DFT (r2SCAN) gives Sc6InP2Se3 (space group #12) a Sc–P nearest-neighbor distance of 2.61 Å, a Sc–Se nearest-neighbor distance of 2.67 Å and a Sc–In nearest-neighbor distance of 2.82 Å.
r²SCAN+rVV10 gives ordered ReSe0.5S1.5 (space group #2) a Re–S nearest-neighbor distance of 2.30 Å and a Re–Se nearest-neighbor distance of 2.57 Å.
r²SCAN+U gives MnAl2WO8 (space group #65) an Al–O nearest-neighbor distance of 1.85 Å, a Mn–O nearest-neighbor distance of 1.88 Å and a W–O nearest-neighbor distance of 1.91 Å.
r²SCAN+rVV10 gives LaUSe4 (space group C2/m) a U–Se nearest-neighbor distance of 2.72 Å and a La–Se nearest-neighbor distance of 2.99 Å.
r²SCAN+rVV10 predicts that ordered Cs0.5Rb0.5SeH (space group #87) has a H–Se nearest-neighbor distance of 1.49 Å, a Rb–Se nearest-neighbor distance of 3.64 Å and a Cs–Se nearest-neighbor distance of 3.68 Å.
DFT (r2SCAN) gives Ca2Ag5Zn2Al (space group #127) an Ag–Zn nearest-neighbor distance of 2.58 Å, an Ag–Al nearest-neighbor distance of 2.83 Å and a Ca–Zn nearest-neighbor distance of 2.88 Å.
DFT (r2SCAN) predicts that LaPd5Sn2 (space group Immm) has a Pd–Sn nearest-neighbor distance of 2.63 Å and a La–Pd nearest-neighbor distance of 2.91 Å.
DFT (r2SCAN) gives Sr2ZnRuO6 (space group #12) a Ru–O nearest-neighbor distance of 1.91 Å, a Zn–O nearest-neighbor distance of 2.05 Å and a Sr–O nearest-neighbor distance of 2.53 Å.